Crystal  System  Method  Remark  Result
the aqueous cleavage of the Ti-O bond of Ti(OH)3-OTi(OH)3 (a cluster model of TiO2) by acid hydrolysis with H3O⁺  2 further explicit waters, etchant at 1 mol/L, hydrolysis  r2SCAN-D4/SMD//B3LYP-D4  this method missed its lab check; includes the metal's uptake of water; the metal may hold too few waters; forms with a further bridge, which can be much lower, were left out  Gibbs energy of the reactant complex relative to the separated reactants (25 °C) -23.3 kJ/mol; Gibbs energy of the transition state relative to the separated reactants (Ti-O breaks, 25 °C) 12.1 kJ/mol; Gibbs energy of the product complex relative to the separated reactants (25 °C) 9.6 kJ/mol
aqueous Hf–N bond cleavage by HF and H3O⁺ in the HfF3-NHHf(OH)3 cluster model of an oxidized hafnium nitride surface  via initial addition of the incoming ligand to the metal, 1 M etchant as a preformed complex, 3 added explicit waters  PBE0-D3(BJ)/SMD//B3LYP-D4  this method missed its lab check; includes the metal's uptake of water; the metal may hold too few waters; forms with a further bridge, which can be much lower, were left out  Gibbs energy of the reactant complex relative to the separated reactants (25 °C) -196.8 kJ/mol; Gibbs energy of the first transition state relative to the separated reactants (Hf-F forms, 25 °C) -162.9 kJ/mol; Gibbs energy of the intermediate relative to the separated reactants (with the bond whole and a new group other than water on the metal, 25 °C) -229.0 kJ/mol; Gibbs energy of the second transition state relative to the separated reactants (Hf-N breaks, 25 °C) -174.4 kJ/mol; Gibbs energy of the product complex relative to the separated reactants (25 °C) -308.6 kJ/mol
aqueous Si-N scission with the H3PO4/H3O⁺ pair as the etchant (Si(CH3)(OH)2-NHSiH3 cluster for SiCN)  1 M pre-complexed etchant, +3 explicit H2O, associative route  ωB97M-V/SMD//B3LYP-D4  this method missed its lab check  Gibbs energy of the reactant complex relative to the separated reactants (25 °C) 7.7 kJ/mol; Gibbs energy of the first transition state relative to the separated reactants (Si-O forms, 25 °C) 42.2 kJ/mol; Gibbs energy of the intermediate relative to the separated reactants (adduct, 25 °C) 12.6 kJ/mol; Gibbs energy of the product complex relative to the separated reactants (25 °C) -51.6 kJ/mol